(210) tetragonal ordered Hg0.2Cd0.8Te surface (I-4, tetragonal) by r2SCAN => ionization potential 5.42 eV
(110) orthorhombic NaY(SeO3)2 surface (Pna2_1, orthorhombic) by r2SCAN => ionization potential 6.00 eV
(010) orthorhombic Cd2SnSiN4 surface (Pmn2_1, orthorhombic) by r2SCAN => ionization potential 4.70 eV
strontianite (SrCO3), (101) facet by r2SCAN+rVV10 => ionization potential 5.55 eV
(001) monoclinic KCaBiCl6 surface (P2_1, monoclinic) by r2SCAN => ionization potential 7.95 eV
(102) tetragonal CuBe2GaSe4 surface (I-42m, tetragonal) by r2SCAN => ionization potential 5.21 eV
(011) orthorhombic KSr2BiO5 surface (Immm, orthorhombic) by r2SCAN => ionization potential 4.05 eV
(100) monoclinic ordered SnSe0.5S0.5 surface (P2_1/m, monoclinic) by r2SCAN => ionization potential 4.49 eV